Calculated properties

According to SOGGA, CdIn4As4Se (R3m, rhombohedral) has an energy of formation of -0.21 eV/atom.
According to DFT (PBEsol), Ti3Cu4Si2 (P-62m) has an energy of formation of -0.47 eV/atom.
According to HSE06 hybrid DFT, K2TlFeO4 (I-4, tetragonal) (remark: not the ground state) has an energy of formation of -1.36 eV/atom.
At the r²SCAN+SOC level, MoPAs (C2/m, monoclinic) (remark: doubtful: it includes the strain energy of another functional's geometry) shows an energy of formation of -0.40 eV/atom.
According to r2SCAN meta-GGA, K2AuIBr4 (C2/m, monoclinic) has an energy of formation of -1.18 eV/atom.
According to PET-OMat-S (machine-learned potential), Hf3Ti2In3 (P63/mcm, hexagonal) has an energy of formation of -0.15 eV/atom.
According to SevenNet-0 (machine-learned potential), MnFeCo6Ni6 (P-6) has an energy of formation of 0.01 eV/atom.
At the PET-OMAD-S (machine-learned potential) level, Nb2W4Mo3 (P-3m1, trigonal) shows an energy of formation of -0.04 eV/atom.